Simulation summary

formula; symmetry; system; method; remark; result
CdNiPt2O6; Cmmm, no. 65; -; r2SCAN+U; -; B0 221 GPa
NaBa3Ca3; I4mm; -; DFT (r2SCAN); -; volume per atom 53 Å³ per atom
Hf3TiPt4Sn4; P-43m; (111) surface; DFT (r2SCAN); -; specific surface energy 1.7 J m-2
Hf5Zr3Ti; P-62m, no. 189; -; DFT (r2SCAN); the magnetic order is undecided; magnetic moment 0.0 μB/atom